When an isolated neutral Na–Ag atom pair (lowest-energy electronic solution found, head-on encounter, energy as E$_{CM}$) is calculated with scalar-relativistic PBE0 (remark: not checked against measurements), the distance of closest approach r$_0$ at E = 1 eV is 1.879 Å, the distance of closest approach r$_0$ at E = 3 eV is 1.727 Å, the distance of closest approach r$_0$ at E = 10 eV is 1.487 Å, the distance of closest approach r$_0$ at E = 30 eV is 1.245 Å, the distance of closest approach r$_0$ at E = 100 eV is 0.976 Å and the distance of closest approach r$_0$ at E = 300 eV is 0.727 Å.

When an O atom (bonded to 1 In, 1 Ga and 2 Zn; 3.80 Å from the defect) at interstitial H (charge -1; as a hydroxyl; nearest metals Ga at 2.6 Å, Zn at 2.6 Å, Ga at 2.7 Å, Zn at 2.7 Å and In at 3.0 Å) in amorphous InGaZnO4 (cooled at 270 K/ps) is calculated with r2SCAN (remark: such values missed their lab check; a learned potential made the glass; it may ionize in a larger cell; metals trap two of the electrons, and in HSE06 such forms are almost never as stable as charge +1; includes a lasting rearrangement of the glass), the ¹⁷O quadrupolar coupling constant C_Q is 3.72 MHz and the EFG asymmetry parameter η is 0.53.

We ran ωB97M-V//ωB97X-D3(BJ) on the gas-phase dissociative ionization e⁻ + C5F10O → i-C3F7 + CF3CO⁺ + 2 e⁻ (parent molecule: perfluoro(3-methyl-2-butanone)) and found that its 0 K thermochemical threshold energy is 11.85 eV.

When a 6-atom Ag cluster on the bare TaC(100) surface (lowest in energy among the heaped or upright isomers) is calculated with r²SCAN+rVV10, the r$_{min}$(Ag-Ag) within the cluster is 2.71 Å, the minimum distance to surface C atoms is 2.24 Å, the sum of the Bader charges of the cluster atoms is -0.42 e, the cluster net spin magnetic moment from Hirshfeld analysis is 0.0 Bohr magnetons and the E$_{adh}$ (vs. isolated cluster at its as-adsorbed geometry, positive if bound) is 5.89 eV.

When a Ga atom (bonded to 5 O at 1.84 to 2.10 Å) in amorphous In-Ga-Zn oxide (In:Ga:Zn = 4:2:3) (defect-free, quenched sample 2) is calculated with LAK on r²SCAN geometries (remark: such values missed their lab check; a learned potential made the glass), the nuclear quadrupole coupling constant C_Q of ⁷¹Ga is 13.7 MHz.

When the gas-phase dissociation MoH2F3 → MoH2F2 + F is calculated with r²SCAN-D4//ωB97X-D3(BJ) (remark: not checked against measurements; a ground state's spin is unsure), the BDE(0 K) is 4.50 eV.

We ran PBEsol + dilute-defect thermodynamics on RuSi (Pm-3m) (0.2 at.% excess Ru) (remark: the same calculation in r2SCAN missed its lab check on diffusion in compounds; may depend on the cell's size) and found that its Arrhenius activation energy of Si antisite-vacancy pair diffusion at 300 °C, including defect formation and migration is 8.77 eV.

When the reaction Mo(C6H6)2* + O* → Mo(C6H6)* + cyclo[CH(O)CHCHCHCHCH]* on Mo(110) precovered with 9.1 O per nm² (1.75 nm² of surface per periodic cell) is calculated with rev-vdW-DF2 (remark: the barrier may be far too high, as the path may not begin at the reactant's lowest pose; a lower path, on which other bonds change too, may exist; DFT didn't follow the whole path), the d(Mo–C) at the transition state for the bond being cleaved is 2.12 Å, the C–O distance in the transition state, forming bond is 2.63 Å, the imaginary frequency of the transition state (magnitude, rigid slab) is 38 cm-1, the net Bader charge on the adsorbate in the activated complex is -1.34 e and the ZPVE correction to the forward barrier height is -0.01 eV.

When one H2 molecule on free-standing graphene with a divacancy whose 4 rim atoms are replaced by O (at the transition state for passing through) is calculated with r²SCAN+rVV10, the highest harmonic vibrational frequency of the guest (sheet fixed) is 4684 cm-1, the 2nd highest harmonic normal-mode frequency of the guest with all host atoms fixed is 1167 cm-1, the wavenumber of the guest's 3rd highest vibration in the harmonic approximation (sheet immobilized) is 1069 cm-1, the 4th highest harmonic frequency from the guest-only partial Hessian is 732 cm-1, the 5th highest harmonic frequency from the guest-only partial Hessian is 419 cm-1 and the ν$_{imag}$ along the path (sheet atoms frozen) is 693 cm-1.

We ran r²SCAN+rVV10 on a single W adatom on α-cristobalite SiO2(101) with 4.9 NH2 per nm² (adsorption only, no surface reaction) (remark: this method missed its lab check; may include a change of the surface itself; rests on an intact structure that is metastable against reacting with the surface; the surface is metastable, as it has a lower form) and found that its atomic binding energy to the surface, referenced to the atom in vacuum (positive if bound) is 0.94 eV.

We ran rev-vdW-DF2//r²SCAN+rVV10 on tricarbonyl(trimethylenemethane)ruthenium adsorbed on a full inhibitor layer of ethanol (bound by EtOH + OH* → C2H5O* + H2O; 5.6 per nm²), less one molecule per cell, on Cu2O(100) with 5.6 bridging OH per nm² (a model of copper's native oxide) (1.43 nm² cell) (remark: not checked against measurements) and found that its E$_{ads}$ of the molecule (negative = bound) is -0.55 eV.

We ran binary-encounter-Bethe (BEB) theory on Hartree-Fock orbitals with an ωB97M-V threshold on gaseous V(OH)2 (name: dihydroxovanadium) (remark: not checked against measurements; Hartree-Fock's electronic state may differ from DFT's) and found that its ionization rate constant K$_{iz}$ for Maxwellian electrons at T$_e$ = 2 eV is 2e-16 m³/s, its ionization rate constant K$_{iz}$ for Maxwellian electrons at T$_e$ = 3 eV is 1.4e-15 m³/s, its ionization rate constant K$_{iz}$ for Maxwellian electrons at T$_e$ = 5 eV is 8.7e-15 m³/s and its ionization rate constant K$_{iz}$ for Maxwellian electrons at T$_e$ = 10 eV is 4.5e-14 m³/s.